Computed values

When the recoil ejection of O from the surface of bare α-quartz SiO2(0001), closed by siloxane bridges (kick 25° from the outward normal at a random open azimuth to the O atom, which has 2 O-Si bonds to the surface and is outermost, 1.44 nm² cell at 0 K, one trajectory after a recoil of 11.57 eV) is calculated with r2SCAN molecular dynamics, the local magnetic moment in the atomic spheres of the O at 5.47 fs is 0.00 μ_B, the local magnetic moment in the atomic spheres of the O at 11.01 fs is 0.00 μ_B, the local magnetic moment in the atomic spheres of the O at 20.35 fs is 1.21 μ_B, the local magnetic moment in the atomic spheres of the O at 33.13 fs is 1.43 μ_B, the local magnetic moment in the atomic spheres of the O at 50.49 fs is 1.56 μ_B and the local magnetic moment in the atomic spheres of the O at 66.17 fs is 1.57 μ_B.